DFT results

Compound, System, Method, Remark, Result
CH₃C(C)CCH/Ru(0001), -, rev-vdW-DF2, this method missed its lab check, formation energy with CH₄(g) and H₂(g) as reference states 4.01 eV
cyclo[C(C)CCHCHCHCH] adsorbed on Mo(110) precovered with 10.7 O per nm², 1.12 nm² surface supercell, optB88-vdW//rev-vdW-DF2, the same calculation in rev-vdW-DF2 missed its lab check on clean surfaces; the layer has a lower arrangement that the search missed, formation energy with CH₄(g) and H₂(g) as reference states 7.35 eV; adsorption energy relative to that on the clean surface (positive = destabilized) 1.19 eV